DFT results

Task: estimate the r2SCAN+rVV10 on rescaled rev-vdW-DF2 geometries result for substitutional O on one Si site 1.5 Å below the Si-terminated CoSi₂(111) surface (remark: the same calculation in rev-vdW-DF2 missed its lab check on pure metals; the thin clean slab is slightly more stable with its upper planes slid; metastable, as the impurity lies over 1 eV lower away from the site; reference state: in this small cell a structure with slid planes lies lower).
Answer: segregation energy relative to the equivalent site 6.1 Å below the surface (negative if this site is favored) 0.87 eV

Q: What does ωB97M-V/SMD//B3LYP-D4 give for the fifth transition state in the aqueous cleavage of the Si-N bond of SiF3-N(SiH3)2 (a cluster model of silicon nitride) by NH2O⁻ (3 further explicit waters, etchant at 1 mol/L, associative path; at this point: H transfer)?
A: The Wiberg index of the scissile Si–N bond to the leaving group is 0.45, the intrinsic atomic orbital partial charge on the central silicon atom is 1.89 e and the partial charge on the leaving nitrogen from intrinsic atomic orbital analysis is -1.23 e.

Q: What does DFT (r2SCAN) give for interstitial P in α-quartz SiO2 (P3221) (remark: this charge state isn't settled)?
A: The distance between P and its nearest neighbor O in the +3 charge state is 1.50 Å, the distance between P and its nearest neighbor O in the +2 charge state is 1.57 Å, the distance between P and its nearest neighbor O in the +1 charge state is 1.60 Å, the distance between P and its nearest neighbor O in the 0 charge state is 1.66 Å, the distance between P and its nearest neighbor O in the -1 charge state is 1.65 Å and the distance between P and its nearest neighbor Si in the -3 charge state is 2.29 Å.

Q: What does rev-vdW-DF2 give for adsorbed Al(CH₃CH(CH₂)CH₃)Cl on IrAl(110) with mixed Al/Ir termination?
A: The Bader charge on the adsorbate (net) is 0.52 e, the ΔΦ upon adsorption (1 adsorbate per 1.02 nm²) is -0.10 eV and the ω_max of the adsorbate (harmonic) is 2996 1/cm.

Task: estimate the ωB97X-D3(BJ) result for gaseous MoF4(NH2)⁻ (triplet, anion of: amidotetrafluoromolybdenum).
Answer: Hirshfeld charge on Mo 0.69 e, minimum Hirshfeld atomic charge q(F) -0.42 e, most positive stockholder (Hirshfeld) charge of any F atom -0.34 e, q_Hirshfeld(NH2 ligand) -0.18 e, Hirshfeld spin density on Mo 1.67 and lowest spin population on an individual fluorine atom from Hirshfeld analysis 0.05

Task: estimate the r2SCAN-D4//ωB97X-D3(BJ) result for Cl⁻ production by DEA to gas-phase Zr(SiH₃)Cl₃ with Zr(SiH₃)Cl₂ as the neutral fragment (remark: not checked against measurements).
Answer: thermochemical threshold E_th(0 K) 1.61 eV

Task: estimate the DFT (r2SCAN) result for Ge-doped InGaZnO₄ (R3m, 25% of In sites substituted, 3.1×10²¹ cm⁻³) (crystal with separate Ga and Zn layers, periodically repeated neutral dopants, lattice parameters fixed at the undoped r2SCAN values) (remark: not checked against measurements).
Answer: direction-averaged linear strain of the lattice at zero stress -0.474 %, Δc/c upon cell relaxation 0.148 %, lattice strain perpendicular to the c axis upon cell relaxation -0.786 %, linear lattice strain per unit dopant concentration -1.55 Å^3 and calculated band gap change due to dopant-induced lattice strain alone 0.039 eV

Task: estimate the transition-state theory on ωB97M-V//PBE0-D3(BJ) result for the gas-phase reaction Ru(EtCp)(dmpd) + H2O → Ru(EtCp)(OH) + Hdmpd (dmpd: 2,4-dimethylpentadienyl) (remark: not checked against measurements; the saddle lies below the separated products; the barrier from the reactants' complex may be much higher).
Answer: log10 of the effective first-order rate constant in s⁻¹ for 100 Pa of coreactant at 200 °C -9.4, log10 of the effective first-order rate constant in s⁻¹ for 100 Pa of coreactant at 300 °C -6.9 and log10 of the effective first-order rate constant in s⁻¹ for 100 Pa of coreactant at 400 °C -5.5

Task: estimate the PBEsol ΔSCF on r2SCAN+rVV10 geometries result for a C atom (bonded to 2 H and 2 C) of intact adsorbed butanal on clean Mo(110) (surface concentration Γ = 0.89 nm⁻²) (remark: not checked against measurements).
Answer: core-level C 1s binding-energy shift (relative to C bonded to 2 H and 2 C in gaseous butanal, 1.52 and 1.52 Å from its heavy neighbours, after adding the adsorbate-free surface's work function) -1.16 eV

Q: What does r2SCAN-D4//ωB97X-D3(BJ) give for the gas-phase EI fragmentation pathway HfH₂Cl₂ + e⁻ → HfHCl₂ + H⁺ + 2e⁻ (remark: not checked against measurements)?
A: The thermochemical threshold E_th(0 K) is 16.81 eV.

Task: estimate the PBEsol ΔSCF on r2SCAN geometries result for an O atom (bonded to 1 Al at 2.00 Å, 2 W at 2.12 to 2.33 Å and 1 Hf at 2.28 Å; bonded to the added Al; 1.8 Å into the monoclinic HfO2(010) from the electrode's outer plane) at Al on Hf's site (3.0 Å into the monoclinic HfO2(010) from the electrode's outer plane) in a stack of monoclinic HfO2(010) between W(110) electrodes with 5.6 more O per nm² (remark: atoms' shifts narrowly missed their lab check; one small model of the interface; the shift's zero is unsure by a few tenths of an eV).
Answer: O 1s CLS vs. the average BE 3–5.5 Å from the metal in defect-free m-HfO₂(010) -0.39 eV, O 1s core-level shift in the initial-state approximation, referenced to the average over sites 3–5.5 Å from the metal in defect-free m-HfO₂(010) 0.26 eV and final-state contribution to the O 1s core-level shift relative to the average line 3 to 5.5 Å from the metal in defect-free monoclinic HfO₂(010) -0.65 eV

Task: estimate the rev-vdW-DF2//r2SCAN+rVV10 result for (1,5-cyclooctadiene)dimethylplatinum adsorbed on hydroxylated α-Al2O3(0001), with 15.3 bridging OH per nm² (coverage 0.73 per nm², intact) (remark: not checked against measurements).
Answer: adsorption energy, defined as E(adsorbate/surface) − E(surface) − E(free adsorbate) -0.77 eV

Q: What does r2SCAN+rVV10 give for calcium- and silicon-codoped wurtzite AlN, with 8.33% and 8.33% of cation sites occupied, respectively (fully relaxed, one Al₄₀Ca₄Si₄N₄₈ SQS, lowest unconstrained polarization switching pathway found for 48 f.u.)?
A: The V/N_cation at the transition state is 21.84 Å^3, the c/a ratio at the transition state is 1.613 and the calculated energy band gap (at the transition state) is 3.36 eV.

Q: What does ωB97X-D3(BJ) give for the gas-phase silylation RuCp2 + SiH4 → Ru(SiH3)Cp + CpH?
A: The change in entropy from reactants to products at 298 K and 1 bar is 78.2 J/(mol K) and the zero-point energy correction to the reaction enthalpy is 0.8 kJ mol⁻¹.

Q: What does DFT (PBEsol) give for a single Cu atom adsorbed on a two-monolayer pseudomorphic Cu film on Ru(0001) (remark: not checked against measurements; the added element's arrangement is assumed)?
A: The E_a for hopping along the fast-diffusion direction is 0.040 eV and the exchange diffusion barrier with a surface atom is 0.452 eV.

Task: estimate the optB88-vdW//rev-vdW-DF2 result for AlHI₂ adsorbate on Al-terminated γ-TiAl (110) (remark: the same calculation in rev-vdW-DF2 missed its lab check on binding energies).
Answer: harmonic Gibbs free energy of adsorption at 10 Pa and 200 °C -0.87 eV, harmonic Gibbs free energy of adsorption at 10 Pa and 300 °C -0.60 eV and harmonic Gibbs free energy of adsorption at 10 Pa and 400 °C -0.32 eV

Q: What does DFT (r2SCAN) give for vacancy-compensated Sc-doped Hf₀.₅Zr₀.₅O₂ (monoclinic, P21/c) with 12.5% Sc on cation sites and 3.12% vacancies on O sites (epitaxial constraint: polar phase (001), biaxial strain 0%, orientation of lowest energy for this phase, 1 SQS, Hf₁₄Zr₁₄Sc₄O₆₂) (remark: not checked against measurements)?
A: The shortest lattice parameter of the pseudocubic cell is 5.054 Å, the intermediate edge length of the pseudocubic cell is 5.235 Å and the long-axis lattice parameter of the pseudocubic cell is 5.303 Å.

Task: estimate the optB86b-vdW result for a 4-layer stack of InSe in AbbA BaaB AccA CaaC stacking (stacking notation starts at the bottom, capitals mark anions) (remark: not checked against measurements).
Answer: site-averaged electrostatic potential difference φ_2 − φ_1 (layers indexed bottom to top) 20.9 mV, site-averaged electrostatic potential difference φ_3 − φ_2 (layers indexed bottom to top) -9.6 mV and site-averaged electrostatic potential difference φ_4 − φ_3 (layers indexed bottom to top) -18.6 mV

Task: estimate the DFT (r2SCAN) result for monoclinic Ga2 O3 (C2/m, monoclinic) (isostructural with β-Ga2O3, a > c > b, 104° between a and c, shear plane (100), shear direction [001̄], remaining stresses relaxed).
Answer: d(Ga–O) of the most stretched bond at shear strain γ = 17.5% 2.102 Å, d(Ga–O) of the most stretched bond at shear strain γ = 21% 2.189 Å and d(Ga–O) of the most stretched bond at shear strain γ = 21.9% 2.249 Å

Task: estimate the ωB97M-V/SMD//B3LYP-D4 result for the second intermediate in the aqueous cleavage of the Si-N bond of SiH(NH2)2-NHSiH3 (a cluster model of hydrogen-rich nitride or polysilazane) by HF2⁻ (3 further explicit waters, etchant at 1 mol/L, associative path; at this point: adduct).
Answer: Wiberg index of the scissile Si–N bond to the leaving group 0.59, intrinsic atomic orbital partial charge on the central silicon atom 1.56 e and partial charge on the leaving nitrogen from intrinsic atomic orbital analysis -1.15 e

Task: estimate the B2GP-PLYP-D3(BJ)//ωB97X-D3(BJ) result for the gas-phase ion-pair formation e⁻ + pyrrolidine → NC4H8⁺ (rearranged) + H⁻ + e⁻ (remark: not checked against measurements).
Answer: thermochemical threshold E_th(0 K) 8.44 eV

Task: estimate the PBE0-D3(BJ) result for gaseous SeH(iBu).
Answer: molecular dipole moment 1.55 D, highest occupied molecular orbital eigenvalue, ε_HOMO -6.44 eV, calculated HOMO–LUMO gap 6.08 eV, zero-point vibrational energy 341.2 kJ mol⁻¹, entropy at 298 K and standard pressure 361 J/(mol K) and harmonic wavenumber of the most intense infrared absorption 3112 1/cm

Task: estimate the transition-state theory on HSE06-D3(BJ)//r2SCAN+rVV10 result for butanethiol adsorbed on Cu₂O(100) with a bridging OH density of 5.6 nm⁻², as a model of the native oxide on Cu (supercell area 1.43 nm², p_gas = 10 Pa) (remark: not checked against measurements).
Answer: log10(θ) at adsorption-desorption equilibrium for the intact molecule, 250 °C, reactions ignored -5.6

Task: estimate the DFT (r2SCAN) result for an O atom (bonded to 2 Ga and 1 Zn; 3.00 Å from the defect) at an O vacancy holding two H (charge +2; as one H on metal and a hydroxyl; the missing O was bonded to 1 In, 1 Ga and 1 Zn; nearest metals Ga at 1.8 Å, In at 2.1 Å, Zn at 2.6 Å, Ga at 3.1 Å and Zn at 3.8 Å) in low-density a-InGaZnO₄ model with ρ = 4.75 g·cm⁻³ (remark: such values missed their lab check; a learned potential made the glass).
Answer: C_Q (e²qQ/h) of ¹⁷O 5.47 MHz and electric field gradient asymmetry parameter 0.42